At the transition-state theory on r²SCAN+rVV10 level, Mg_1 on Cu(110) (remark: this method missed its lab check on barriers; a lower route may have been missed; the prefactor is assumed, and may be tenfold off) shows an atomic exchange rate per path, adatom with surface atom, at 25 °C of 8.2e+06 s⁻¹, an atomic exchange rate per path, adatom with surface atom, at 100 °C of 1.1e+08 s⁻¹, an atomic exchange rate per path, adatom with surface atom, at 250 °C of 1.9e+09 s⁻¹ and an atomic exchange rate per path, adatom with surface atom, at 400 °C of 9.7e+09 s⁻¹. At the transition-state theory on PBEsol with r²SCAN+rVV10's prefactor level, Mn_1 on Al(110) (remark: the same calculation in r2SCAN+rVV10 missed its lab check on barriers; the adatom is metastable, as it's lower once it enters or rearranges the surface; the prefactor is assumed, and may be tenfold off) shows an atomic exchange rate per path, adatom with surface atom, at 25 °C of 1.2e+07 s⁻¹, an atomic exchange rate per path, adatom with surface atom, at 100 °C of 1.5e+08 s⁻¹, an atomic exchange rate per path, adatom with surface atom, at 250 °C of 2.8e+09 s⁻¹ and an atomic exchange rate per path, adatom with surface atom, at 400 °C of 1.4e+10 s⁻¹. According to transition-state theory on PBEsol with r²SCAN+rVV10's prefactor, Ir_1 on Nb(100) (remark: the same calculation in r2SCAN+rVV10 missed its lab check on barriers; the prefactor is assumed, and may be tenfold off) has an atomic exchange rate per path, adatom with surface atom, at 25 °C of 4.3e-12 s⁻¹, an atomic exchange rate per path, adatom with surface atom, at 100 °C of 2.5e-07 s⁻¹, an atomic exchange rate per path, adatom with surface atom, at 250 °C of 0.070 s⁻¹ and an atomic exchange rate per path, adatom with surface atom, at 400 °C of 73 s⁻¹. At the transition-state theory on PBEsol level, Y_1 on Pd(100) (remark: the same calculation in r2SCAN+rVV10 missed its lab check on barriers; the prefactor is assumed, and may be tenfold off) shows an atomic exchange rate per path, adatom with surface atom, at 25 °C of 0.00012 s⁻¹, an atomic exchange rate per path, adatom with surface atom, at 100 °C of 0.23 s⁻¹, an atomic exchange rate per path, adatom with surface atom, at 250 °C of 1200 s⁻¹ and an atomic exchange rate per path, adatom with surface atom, at 400 °C of 140000 s⁻¹. According to transition-state theory on PBEsol with r²SCAN+rVV10's prefactor, Ta_1 on Rh(100) (remark: the same calculation in r2SCAN+rVV10 missed its lab check on barriers; the adatom is metastable, as it's lower once it enters or rearranges the surface; the prefactor is assumed, and may be tenfold off) has an atomic exchange rate per path, adatom with surface atom, at 25 °C of 1e-09 s⁻¹, an atomic exchange rate per path, adatom with surface atom, at 100 °C of 1.9e-05 s⁻¹, an atomic exchange rate per path, adatom with surface atom, at 250 °C of 1.5 s⁻¹ and an atomic exchange rate per path, adatom with surface atom, at 400 °C of 730 s⁻¹.